Relaxed structures from a DFT study of WCl5 adsorbed on chlorinated monoclinic HfO2(-111), with 2.3 terminal Cl and 6.9 bridging Cl per nm²

They can include metastable forms and reference structures, such as a clean host or a free molecule. Learned potentials proposed many of the starting structures, and made any amorphous part.

A slab (Cl29Hf36O60W, net moment 1 μB), relaxed in r2SCAN+rVV10 with the first 42 atoms held:
126
Lattice="11.8704 0 0 -4.9449 11.0328 0 0 0 32" pbc="T T F"
Cl 4.511 2.11 5
Cl -1.092 5.788 5.001
Cl 5.171 9.465 5
Cl -0.351 2.509 5.469
Cl 5.913 6.187 5.468
Cl 0.31 9.863 5.469
Cl 7.944 3.608 5.684
Cl 2.34 7.286 5.684
Cl -3.265 10.963 5.684
Cl 7.888 0.628 5.99
Cl 2.283 4.305 5.99
Cl -3.322 7.982 5.99
O 10.39 0.469 7.192
Hf 9.594 2.335 7.177
O 4.785 4.146 7.191
Hf 3.989 6.012 7.177
O -0.821 7.824 7.192
Hf -1.616 9.69 7.177
Hf 3.752 2.41 7.281
Hf -1.853 6.087 7.281
Hf 4.412 9.765 7.281
O 4.139 0.48 7.472
O -1.466 4.158 7.473
O 4.799 7.835 7.473
Hf 6.124 0.074 7.667
Hf 0.519 3.752 7.667
Hf 6.784 7.429 7.666
O 1.78 2.051 7.759
O 8.045 5.729 7.76
O 2.44 9.406 7.759
Hf 0.452 0.42 7.875
Hf 6.717 4.098 7.874
Hf 1.112 7.775 7.874
O 5.896 2.092 8.122
O 0.29 5.77 8.122
O 6.556 9.447 8.122
O -0.585 2.196 8.509
O 5.681 5.873 8.509
O 0.076 9.551 8.509
O 8.383 2.891 8.671
O 2.777 6.569 8.671
O -2.828 10.246 8.671
O 3.763 2.92 9.39
O -1.847 6.602 9.387
O 4.419 10.274 9.387
O 6.625 0.19 9.746
O 1.021 3.868 9.745
O 7.281 7.545 9.748
O 0.229 0.289 9.985
O 6.493 3.966 9.986
O 0.891 7.646 9.986
Hf 5.447 2.026 10.274
Hf -0.171 5.715 10.284
Hf 6.099 9.387 10.283
O -1.412 4.088 10.446
O 4.195 0.412 10.45
O 4.85 7.762 10.453
Hf -0.274 2.313 10.621
Hf 5.991 5.992 10.625
Hf 0.387 9.671 10.63
Hf 8.528 3.481 10.666
Hf 2.922 7.154 10.67
Hf -2.682 10.833 10.668
O 9.672 1.692 10.825
O 4.065 5.362 10.837
O -1.536 9.049 10.828
Hf 8.432 0.06 10.982
Hf 2.81 3.739 10.971
Hf -2.782 7.421 10.982
O 1.758 1.82 11.291
O 8.019 5.503 11.293
O 2.414 9.172 11.303
O 7.24 1.909 11.512
O 1.629 5.585 11.516
O -3.969 9.266 11.511
O 4.499 2.835 11.886
O -1.109 6.526 11.882
O 5.156 10.199 11.878
O -0.112 2.911 12.633
O 6.13 6.571 12.648
O 8.851 3.592 12.743
O 0.532 10.265 12.651
O 3.244 7.246 12.755
O -2.359 10.949 12.752
O 7.976 0.003 13.145
O 2.381 3.677 13.134
O -3.239 7.36 13.145
Hf 1.545 1.673 13.412
Hf 7.817 5.361 13.413
Hf 2.206 9.033 13.421
O 0.205 0.058 13.491
O 6.478 3.743 13.476
O 0.869 7.414 13.509
Hf 7.744 2.023 13.566
Hf 2.125 5.7 13.572
Hf -3.478 9.382 13.575
O 9.728 1.624 13.784
O -1.491 8.982 13.805
Hf 4.515 3.35 13.926
O 4.104 5.281 13.869
Hf -1.103 7.053 13.998
Hf 5.161 10.725 13.99
O 3.455 1.635 14.149
Hf -1.348 3.448 14.125
O -2.135 5.312 14.109
O 4.129 8.981 14.097
Hf 4.911 7.117 14.151
Hf -0.695 10.8 14.161
Cl 5.98 1.515 15.245
Cl 0.387 5.14 15.269
Cl 6.635 8.816 15.263
Cl 0.301 2.161 15.592
Cl 6.583 5.835 15.609
Cl 0.99 9.555 15.607
Cl 8.604 3.261 15.789
Cl 2.971 6.963 15.81
Cl -2.67 10.6 15.78
Cl 3.708 3.704 16.31
Cl -1.807 7.351 16.286
Cl 4.422 11.031 16.269
Cl 4.514 0.673 18.142
Cl 6.265 3.388 18.295
Cl 1.885 2.494 18.68
W 4.117 2.874 18.855
Cl 3.731 5.08 19.425
Cl 4.429 2.285 20.989

A slab (Cl29Hf36O60W, net moment 1 μB), relaxed in r2SCAN+rVV10 with the first 42 atoms held:
126
Lattice="11.8704 0 0 -4.9449 11.0328 0 0 0 32" pbc="T T F"
Cl 4.511 2.11 5
Cl -1.092 5.788 5.001
Cl 5.171 9.465 5
Cl -0.351 2.509 5.469
Cl 5.913 6.187 5.468
Cl 0.31 9.863 5.469
Cl 7.944 3.608 5.684
Cl 2.34 7.286 5.684
Cl -3.265 10.963 5.684
Cl 7.888 0.628 5.99
Cl 2.283 4.305 5.99
Cl -3.322 7.982 5.99
O 10.39 0.469 7.192
Hf 9.594 2.335 7.177
O 4.785 4.146 7.191
Hf 3.989 6.012 7.177
O -0.821 7.824 7.192
Hf -1.616 9.69 7.177
Hf 3.752 2.41 7.281
Hf -1.853 6.087 7.281
Hf 4.412 9.765 7.281
O 4.139 0.48 7.472
O -1.466 4.158 7.473
O 4.799 7.835 7.473
Hf 6.124 0.074 7.667
Hf 0.519 3.752 7.667
Hf 6.784 7.429 7.666
O 1.78 2.051 7.759
O 8.045 5.729 7.76
O 2.44 9.406 7.759
Hf 0.452 0.42 7.875
Hf 6.717 4.098 7.874
Hf 1.112 7.775 7.874
O 5.896 2.092 8.122
O 0.29 5.77 8.122
O 6.556 9.447 8.122
O -0.585 2.196 8.509
O 5.681 5.873 8.509
O 0.076 9.551 8.509
O 8.383 2.891 8.671
O 2.777 6.569 8.671
O -2.828 10.246 8.671
O 3.763 2.92 9.39
O -1.847 6.602 9.387
O 4.419 10.274 9.387
O 6.625 0.19 9.747
O 1.021 3.868 9.745
O 7.281 7.545 9.748
O 0.229 0.289 9.985
O 6.493 3.966 9.986
O 0.891 7.646 9.986
Hf 5.447 2.026 10.274
Hf -0.171 5.714 10.284
Hf 6.099 9.387 10.283
O -1.412 4.088 10.446
O 4.195 0.411 10.45
O 4.85 7.762 10.453
Hf -0.275 2.313 10.621
Hf 5.991 5.992 10.625
Hf 0.387 9.671 10.63
Hf 8.528 3.481 10.666
Hf 2.921 7.154 10.67
Hf -2.682 10.833 10.668
O 9.672 1.692 10.825
O 4.065 5.362 10.837
O -1.536 9.049 10.828
Hf 8.432 0.06 10.982
Hf 2.81 3.739 10.972
Hf -2.782 7.421 10.982
O 1.758 1.82 11.291
O 8.018 5.503 11.294
O 2.414 9.172 11.303
O 7.24 1.909 11.512
O 1.629 5.585 11.516
O -3.969 9.266 11.511
O 4.499 2.836 11.886
O -1.11 6.525 11.882
O 5.156 10.199 11.878
O -0.112 2.911 12.633
O 6.13 6.571 12.649
O 8.851 3.592 12.743
O 0.532 10.264 12.651
O 3.244 7.246 12.755
O -2.359 10.949 12.752
O 7.976 0.002 13.145
O 2.381 3.676 13.135
O -3.239 7.36 13.145
Hf 1.545 1.672 13.412
Hf 7.817 5.361 13.413
Hf 2.206 9.032 13.421
O 0.205 0.057 13.491
O 6.478 3.743 13.477
O 0.869 7.414 13.51
Hf 7.744 2.023 13.566
Hf 2.124 5.699 13.572
Hf -3.478 9.382 13.575
O 9.728 1.624 13.784
O -1.491 8.981 13.805
Hf 4.515 3.35 13.926
O 4.104 5.281 13.87
Hf -1.103 7.052 13.998
Hf 5.161 10.725 13.99
O 3.455 1.635 14.148
Hf -1.348 3.448 14.126
O -2.135 5.312 14.109
O 4.129 8.981 14.097
Hf 4.911 7.116 14.151
Hf -0.695 10.799 14.161
Cl 5.98 1.515 15.245
Cl 0.387 5.139 15.269
Cl 6.635 8.816 15.264
Cl 0.3 2.16 15.591
Cl 6.583 5.835 15.609
Cl 0.99 9.554 15.607
Cl 8.603 3.26 15.789
Cl 2.971 6.963 15.81
Cl -2.67 10.6 15.78
Cl 3.707 3.702 16.31
Cl -1.808 7.351 16.286
Cl 4.421 11.03 16.268
Cl 4.522 0.665 18.139
Cl 6.258 3.387 18.3
Cl 1.882 2.472 18.67
W 4.112 2.863 18.855
Cl 3.713 5.066 19.428
Cl 4.417 2.27 20.989

A slab (Cl29Hf36O60W, net moment 1 μB), relaxed in r2SCAN+rVV10 with the first 42 atoms held:
126
Lattice="11.8704 0 0 -4.9449 11.0328 0 0 0 32" pbc="T T F"
Cl 4.511 2.11 5
Cl -1.092 5.788 5.001
Cl 5.171 9.465 5
Cl -0.351 2.509 5.469
Cl 5.913 6.187 5.468
Cl 0.31 9.863 5.469
Cl 7.944 3.608 5.684
Cl 2.34 7.286 5.684
Cl -3.265 10.963 5.684
Cl 7.888 0.628 5.99
Cl 2.283 4.305 5.99
Cl -3.322 7.982 5.99
O 10.39 0.469 7.192
Hf 9.594 2.335 7.177
O 4.785 4.146 7.191
Hf 3.989 6.012 7.177
O -0.821 7.824 7.192
Hf -1.616 9.69 7.177
Hf 3.752 2.41 7.281
Hf -1.853 6.087 7.281
Hf 4.412 9.765 7.281
O 4.139 0.48 7.472
O -1.466 4.158 7.473
O 4.799 7.835 7.473
Hf 6.124 0.074 7.667
Hf 0.519 3.752 7.667
Hf 6.784 7.429 7.666
O 1.78 2.051 7.759
O 8.045 5.729 7.76
O 2.44 9.406 7.759
Hf 0.452 0.42 7.875
Hf 6.717 4.098 7.874
Hf 1.112 7.775 7.874
O 5.896 2.092 8.122
O 0.29 5.77 8.122
O 6.556 9.447 8.122
O -0.585 2.196 8.509
O 5.681 5.873 8.509
O 0.076 9.551 8.509
O 8.383 2.891 8.671
O 2.777 6.569 8.671
O -2.828 10.246 8.671
O 3.761 2.921 9.388
O -1.846 6.599 9.389
O 4.419 10.276 9.389
O 6.624 0.19 9.748
O 1.019 3.869 9.747
O 7.284 7.545 9.748
O 0.229 0.288 9.986
O 6.495 3.967 9.986
O 0.89 7.645 9.985
Hf 5.439 2.032 10.284
Hf -0.168 5.711 10.285
Hf 6.098 9.388 10.284
O -1.414 4.087 10.449
O 4.192 0.409 10.451
O 4.852 7.764 10.451
Hf -0.274 2.316 10.622
Hf 5.994 5.993 10.622
Hf 0.388 9.67 10.623
Hf 8.527 3.477 10.667
Hf 2.923 7.156 10.666
Hf -2.682 10.831 10.666
O 9.672 1.692 10.827
O 4.067 5.369 10.829
O -1.538 9.046 10.83
Hf 8.43 0.062 10.983
Hf 2.824 3.74 10.979
Hf -2.78 7.415 10.983
O 1.755 1.819 11.291
O 8.02 5.497 11.297
O 2.415 9.176 11.297
O 7.238 1.908 11.515
O 1.633 5.588 11.515
O -3.971 9.261 11.518
O 4.495 2.841 11.884
O -1.108 6.519 11.886
O 5.157 10.199 11.883
O -0.125 2.906 12.64
O 6.144 6.582 12.642
O 0.536 10.259 12.644
O 3.241 7.265 12.75
O 8.844 3.586 12.75
O -2.365 10.939 12.751
O 7.974 0.002 13.148
O 2.372 3.679 13.141
O -3.234 7.354 13.149
Hf 1.546 1.678 13.406
Hf 7.813 5.353 13.415
Hf 2.209 9.034 13.413
O 0.209 0.055 13.506
O 6.468 3.736 13.502
O 0.868 7.415 13.509
Hf 7.73 2.023 13.573
Hf 2.126 5.701 13.568
Hf -3.479 9.376 13.571
O 9.716 1.623 13.805
O 4.11 5.301 13.812
O -1.495 8.977 13.815
Hf 4.496 3.369 13.987
Hf -1.104 7.045 13.998
Hf 5.162 10.726 13.993
O 3.459 1.629 14.117
Hf -1.354 3.443 14.14
O -2.142 5.306 14.12
Hf 4.914 7.122 14.134
O 4.127 8.986 14.113
Hf -0.695 10.799 14.138
Cl 5.976 1.473 15.267
Cl 0.386 5.138 15.259
Cl 6.649 8.821 15.268
Cl 0.318 2.16 15.589
Cl 6.574 5.843 15.607
Cl 0.977 9.528 15.608
Cl 8.57 3.255 15.794
Cl 2.987 6.947 15.804
Cl -2.614 10.611 15.822
Cl 3.76 3.669 16.289
Cl -1.796 7.335 16.299
Cl 4.455 11.027 16.291
Cl -0.997 3.785 18.421
Cl 1.41 5.873 18.665
Cl 1.619 1.907 18.829
W 0.994 3.892 19.612
Cl 2.943 4.077 20.824
Cl -0.189 3.968 21.506

A slab (Cl29Hf36O60W, net moment 1 μB), relaxed in r2SCAN+rVV10 with the first 42 atoms held:
126
Lattice="11.8704 0 0 -4.9449 11.0328 0 0 0 32" pbc="T T F"
Cl 4.511 2.11 5
Cl -1.092 5.788 5.001
Cl 5.171 9.465 5
Cl -0.351 2.509 5.469
Cl 5.913 6.187 5.468
Cl 0.31 9.863 5.469
Cl 7.944 3.608 5.684
Cl 2.34 7.286 5.684
Cl -3.265 10.963 5.684
Cl 7.888 0.628 5.99
Cl 2.283 4.305 5.99
Cl -3.322 7.982 5.99
O 10.39 0.469 7.192
Hf 9.594 2.335 7.177
O 4.785 4.146 7.191
Hf 3.989 6.012 7.177
O -0.821 7.824 7.192
Hf -1.616 9.69 7.177
Hf 3.752 2.41 7.281
Hf -1.853 6.087 7.281
Hf 4.412 9.765 7.281
O 4.139 0.48 7.472
O -1.466 4.158 7.473
O 4.799 7.835 7.473
Hf 6.124 0.074 7.667
Hf 0.519 3.752 7.667
Hf 6.784 7.429 7.666
O 1.78 2.051 7.759
O 8.045 5.729 7.76
O 2.44 9.406 7.759
Hf 0.452 0.42 7.875
Hf 6.717 4.098 7.874
Hf 1.112 7.775 7.874
O 5.896 2.092 8.122
O 0.29 5.77 8.122
O 6.556 9.447 8.122
O -0.585 2.196 8.509
O 5.681 5.873 8.509
O 0.076 9.551 8.509
O 8.383 2.891 8.671
O 2.777 6.569 8.671
O -2.828 10.246 8.671
O 3.759 2.92 9.387
O -1.842 6.598 9.39
O 4.418 10.28 9.387
O 6.621 0.19 9.748
O 1.02 3.868 9.746
O 7.286 7.545 9.745
O 0.231 0.29 9.986
O 6.495 3.967 9.985
O 0.888 7.644 9.986
Hf 5.439 2.032 10.283
Hf -0.158 5.704 10.275
Hf 6.094 9.391 10.284
O 4.853 7.765 10.446
O 4.19 0.407 10.453
O -1.41 4.089 10.451
Hf -0.273 2.317 10.63
Hf 5.991 5.991 10.621
Hf 0.386 9.67 10.625
Hf 8.528 3.478 10.668
Hf 2.923 7.158 10.666
Hf -2.683 10.832 10.67
O 9.674 1.694 10.829
O 4.066 5.37 10.825
O -1.54 9.04 10.837
Hf 8.428 0.066 10.982
Hf 2.827 3.738 10.982
Hf -2.795 7.417 10.971
O 1.754 1.817 11.303
O 8.023 5.497 11.291
O 2.413 9.18 11.294
O 7.242 1.911 11.511
O 1.635 5.586 11.512
O -3.976 9.262 11.516
O 4.496 2.844 11.878
O -1.106 6.513 11.887
O 5.156 10.203 11.882
O 6.154 6.589 12.633
O 0.525 10.249 12.649
O -0.128 2.909 12.651
O 3.246 7.27 12.743
O 8.851 3.594 12.752
O -2.361 10.924 12.755
O 7.971 0.004 13.145
O 2.371 3.68 13.145
O -3.224 7.354 13.135
Hf 1.546 1.677 13.42
Hf 7.811 5.35 13.413
Hf 2.212 9.039 13.413
O 0.209 0.059 13.509
O 6.47 3.735 13.491
O 0.873 7.42 13.477
Hf 7.732 2.027 13.575
Hf 2.139 5.701 13.566
Hf -3.481 9.377 13.572
O 9.719 1.626 13.805
O 4.123 5.302 13.784
Hf -1.09 7.028 13.926
O -1.501 8.959 13.87
Hf 4.5 3.37 13.99
Hf 5.162 10.73 13.998
O 3.469 1.626 14.097
O -2.15 5.312 14.149
Hf 4.917 7.126 14.126
O 4.13 8.989 14.109
Hf -1.355 3.444 14.161
Hf -0.694 10.794 14.151
Cl 0.375 5.192 15.244
Cl 5.975 1.461 15.263
Cl 6.652 8.817 15.269
Cl 0.33 2.199 15.607
Cl 6.565 5.838 15.592
Cl 0.978 9.513 15.609
Cl 8.54 3.244 15.78
Cl 2.998 6.938 15.789
Cl -2.634 10.64 15.81
Cl 3.762 3.675 16.269
Cl -1.897 7.38 16.311
Cl 4.459 11.029 16.287
Cl -1.087 4.34 18.135
Cl 0.655 7.06 18.3
Cl 8.148 6.15 18.669
W -1.492 6.538 18.854
Cl -1.89 8.739 19.432
Cl -1.184 5.941 20.986

A slab (Cl29Hf36O60W, net moment 1 μB), relaxed in r2SCAN+rVV10 with the first 42 atoms held:
126
Lattice="11.8704 0 0 -4.9449 11.0328 0 0 0 32" pbc="T T F"
Cl 4.511 2.11 5
Cl -1.092 5.788 5.001
Cl 5.171 9.465 5
Cl -0.351 2.509 5.469
Cl 5.913 6.187 5.468
Cl 0.31 9.863 5.469
Cl 7.944 3.608 5.684
Cl 2.34 7.286 5.684
Cl -3.265 10.963 5.684
Cl 7.888 0.628 5.99
Cl 2.283 4.305 5.99
Cl -3.322 7.982 5.99
O 10.39 0.469 7.192
Hf 9.594 2.335 7.177
O 4.785 4.146 7.191
Hf 3.989 6.012 7.177
O -0.821 7.824 7.192
Hf -1.616 9.69 7.177
Hf 3.752 2.41 7.281
Hf -1.853 6.087 7.281
Hf 4.412 9.765 7.281
O 4.139 0.48 7.472
O -1.466 4.158 7.473
O 4.799 7.835 7.473
Hf 6.124 0.074 7.667
Hf 0.519 3.752 7.667
Hf 6.784 7.429 7.666
O 1.78 2.051 7.759
O 8.045 5.729 7.76
O 2.44 9.406 7.759
Hf 0.452 0.42 7.875
Hf 6.717 4.098 7.874
Hf 1.112 7.775 7.874
O 5.896 2.092 8.122
O 0.29 5.77 8.122
O 6.556 9.447 8.122
O -0.585 2.196 8.509
O 5.681 5.873 8.509
O 0.076 9.551 8.509
O 8.383 2.891 8.671
O 2.777 6.569 8.671
O -2.828 10.246 8.671
O 3.76 2.921 9.389
O -1.845 6.598 9.389
O 4.419 10.277 9.388
O 6.624 0.191 9.748
O 1.019 3.868 9.747
O 7.284 7.545 9.747
O 0.23 0.289 9.986
O 6.495 3.966 9.986
O 0.889 7.644 9.985
Hf 5.439 2.032 10.284
Hf -0.166 5.71 10.283
Hf 6.097 9.388 10.284
O 4.191 0.409 10.45
O -1.413 4.087 10.452
O 4.852 7.764 10.451
Hf -0.273 2.315 10.623
Hf 5.993 5.993 10.622
Hf 0.387 9.67 10.622
Hf 8.527 3.476 10.668
Hf 2.923 7.155 10.666
Hf -2.683 10.832 10.667
O 9.672 1.692 10.828
O 4.067 5.369 10.827
O -1.538 9.046 10.829
Hf 8.43 0.062 10.983
Hf 2.825 3.739 10.982
Hf -2.782 7.416 10.981
O 1.755 1.819 11.296
O 8.02 5.497 11.296
O 2.415 9.175 11.294
O 7.238 1.908 11.518
O 1.634 5.586 11.516
O -3.973 9.263 11.517
O 4.498 2.844 11.884
O -1.109 6.52 11.884
O 5.157 10.2 11.883
O -0.123 2.904 12.642
O 6.144 6.582 12.642
O 0.536 10.26 12.64
O 3.241 7.263 12.749
O 8.843 3.586 12.752
O -2.366 10.939 12.751
O 7.973 0 13.147
O 2.371 3.678 13.145
O -3.234 7.356 13.146
Hf 1.547 1.677 13.412
Hf 7.811 5.355 13.413
Hf 2.209 9.032 13.411
O 0.208 0.058 13.508
O 6.473 3.735 13.51
O 0.868 7.413 13.505
Hf 7.73 2.021 13.575
Hf 2.13 5.7 13.57
Hf -3.48 9.378 13.571
O 9.715 1.623 13.804
O 4.114 5.299 13.806
O -1.496 8.977 13.816
Hf 4.499 3.369 13.993
Hf -1.104 7.046 13.986
Hf 5.16 10.725 13.995
O 3.464 1.627 14.112
Hf -1.356 3.443 14.135
O -2.144 5.308 14.118
Hf 4.913 7.121 14.137
O 4.127 8.983 14.109
Hf -0.692 10.798 14.136
Cl 5.981 1.471 15.274
Cl 0.378 5.142 15.256
Cl 6.647 8.822 15.269
Cl 0.309 2.167 15.607
Cl 6.578 5.844 15.608
Cl 0.98 9.526 15.598
Cl 8.592 3.257 15.812
Cl 2.982 6.941 15.802
Cl -2.622 10.618 15.81
Cl 3.759 3.668 16.284
Cl -1.811 7.339 16.295
Cl 4.437 11.02 16.284
Cl 0.852 6.153 18.594
Cl -0.695 9.893 18.764
Cl 2.381 8.966 18.876
W 0.355 8.095 19.58
Cl -1.664 7.233 20.287
Cl 1.013 8.317 21.701
